{"compound": "[Ta(C6H6NO6)(OH)2(H2O)](aq)", "system": "pentagonal bipyramidal, singlet, ligand bound by 1 amine N and 3 carboxyl O; ligand, in any protonation state: nitrilotriacetate", "method": "B3LYP-D4/C-PCM with 12 explicit outer waters", "average distance from tantalum to the coordinated carboxyl oxygen [Å]": 2.104, "dav(Ta–N_amine) [Å]": 2.433, "mean Ta–O(hydroxido) bond length [Å]": 1.909, "average Ta–O distance to the coordinated water molecules [Å]": 2.135, "nHB donated to outer-shell waters": 4, "number of hydrogen bonds donated to the solute by outer-shell water molecules": 7}